Computed values

Q: What does DFT-r2SCAN give for ZnGa2Al2 [Ibam]?
A: The abs. cross section per particle volume (small sphere in water, 400–700 nm) is 5.1 μm²/μm³ and the abs. cross section per particle volume (small sphere in water, 700–1350 nm) is 1.6 μm²/μm³.

Task: estimate the DFT-r2SCAN result for Hf3Co2Ru [P4/mmm].
Answer: abs. cross section per particle volume (small sphere in water, 400–700 nm) 10 μm²/μm³ and abs. cross section per particle volume (small sphere in water, 700–1350 nm) 6.1 μm²/μm³

Q: What does DFT-r2SCAN give for MgRu5Al6 [Immm, #71]?
A: The abs. cross section per particle volume (small sphere in water, 400–700 nm) is 17 μm²/μm³ and the abs. cross section per particle volume (small sphere in water, 700–1350 nm) is 5.4 μm²/μm³.

Q: What does DFT-r2SCAN give for WPt2Ag [P4/mmm]?
A: The abs. cross section per particle volume (small sphere in water, 400–700 nm) is 12 μm²/μm³ and the abs. cross section per particle volume (small sphere in water, 700–1350 nm) is 3.9 μm²/μm³.

Q: What does r2SCAN+U give for BaLaMn2O5 [P4/mmm, #123]?
A: The abs. cross section per particle volume (small sphere in water, 400–700 nm) is 2.4 μm²/μm³ and the abs. cross section per particle volume (small sphere in water, 700–1350 nm) is 18 μm²/μm³.

Task: estimate the DFT-r2SCAN result for CaScAl2 [P4/mmm].
Answer: abs. cross section per particle volume (small sphere in water, 400–700 nm) 14 μm²/μm³ and abs. cross section per particle volume (small sphere in water, 700–1350 nm) 5.0 μm²/μm³

Task: estimate the DFT-r2SCAN result for Ca3Pt2Ge4 [C2/m, #12].
Answer: abs. cross section per particle volume (small sphere in water, 400–700 nm) 17 μm²/μm³ and abs. cross section per particle volume (small sphere in water, 700–1350 nm) 5.6 μm²/μm³

Q: What does DFT-r2SCAN give for RuIrGaSi [F-43m]?
A: The abs. cross section per particle volume (small sphere in water, 400–700 nm) is 13 μm²/μm³ and the abs. cross section per particle volume (small sphere in water, 700–1350 nm) is 6.9 μm²/μm³.

Q: What does DFT-r2SCAN give for Y3Se2S [Immm, #71]?
A: The abs. cross section per particle volume (small sphere in water, 400–700 nm) is 54 μm²/μm³ and the abs. cross section per particle volume (small sphere in water, 700–1350 nm) is 5.0 μm²/μm³.

Q: What does DFT-r2SCAN give for Ba4CaB3N6 [Im-3m, #229]?
A: The abs. cross section per particle volume (small sphere in water, 400–700 nm) is 3.7 μm²/μm³ and the abs. cross section per particle volume (small sphere in water, 700–1350 nm) is 14 μm²/μm³.

Task: estimate the DFT-r2SCAN result for BaSr4In2 [R-3m, #166].
Answer: abs. cross section per particle volume (small sphere in water, 400–700 nm) 27 μm²/μm³ and abs. cross section per particle volume (small sphere in water, 700–1350 nm) 6.8 μm²/μm³

Q: What does DFT-r2SCAN give for Zr3NiRhAuAl3 [P-6, #174]?
A: The abs. cross section per particle volume (small sphere in water, 400–700 nm) is 13 μm²/μm³ and the abs. cross section per particle volume (small sphere in water, 700–1350 nm) is 3.7 μm²/μm³.

Task: estimate the DFT-r2SCAN result for Fe4RhPd4 [I4/mmm, #139].
Answer: abs. cross section per particle volume (small sphere in water, 400–700 nm) 12 μm²/μm³ and abs. cross section per particle volume (small sphere in water, 700–1350 nm) 4.3 μm²/μm³

Task: estimate the r2SCAN+rVV10 result for SrPdSb2 [Cmcm, #63].
Answer: abs. cross section per particle volume (small sphere in water, 400–700 nm) 22 μm²/μm³ and abs. cross section per particle volume (small sphere in water, 700–1350 nm) 7.6 μm²/μm³

Q: What does DFT-r2SCAN give for Zn2GaSn [I-42d, #122]?
A: The abs. cross section per particle volume (small sphere in water, 400–700 nm) is 9.4 μm²/μm³ and the abs. cross section per particle volume (small sphere in water, 700–1350 nm) is 2.6 μm²/μm³.

Task: estimate the DFT-r2SCAN result for BaCoRuAs2 [I-4m2, #119].
Answer: abs. cross section per particle volume (small sphere in water, 400–700 nm) 18 μm²/μm³ and abs. cross section per particle volume (small sphere in water, 700–1350 nm) 6.3 μm²/μm³